Computed values

According to PBEsol, orthorhombic ZrTi3Si8 (C222) (-1% [100] uniaxial strain) has a longest Si–neighbour distance in the first coordination sphere of 3.277 angstrom and a mean transverse strain ε_trans of 0.073 %.

According to PBEsol, orthorhombic HfSi3O8 (Fmm2) (pressurized to 3 GPa) has a longest Si–neighbour distance in the first coordination sphere of 1.614 angstrom and a volume strain ε_V of -2.739 %.

According to PBE, monoclinic Co4HfZrSi4 (C2/m) (+1.5% [001] uniaxial strain) has a longest Si–neighbour distance in the first coordination sphere of 2.341 angstrom and a mean transverse strain ε_trans of -0.412 %.

According to PBEsol, monoclinic SnSi2O6 (C2) ((001) plane strained biaxially by -0.8%) has a longest Si–neighbour distance in the first coordination sphere of 1.639 angstrom and a strain perpendicular to the (001) plane of 0.338 %.

According to r2SCAN, monoclinic Pd4SiGe3 (P21/m) (pressurized to 3 GPa) has a longest Si–neighbour distance in the first coordination sphere of 2.872 angstrom and a volume strain ε_V of -2.002 %.

According to PBE+D3(BJ), edgarbaileyite (Hg6Si2O7) (+1.6% [100] uniaxial strain) has a longest Si–neighbour distance in the first coordination sphere of 1.659 angstrom and a mean transverse strain ε_trans of -0.721 %.

According to PBE, orthorhombic RuCoNi2Si8 (Cmmm) ((001) plane strained biaxially by +0.75%) has a longest Si–neighbour distance in the first coordination sphere of 2.977 angstrom and a strain perpendicular to the (001) plane of -0.796 %.

According to PBEsol, orthorhombic TiNb2TaSi4 (Pmm2) (+1% [100] uniaxial strain) has a longest Si–neighbour distance in the first coordination sphere of 2.961 angstrom and a mean transverse strain ε_trans of -0.478 %.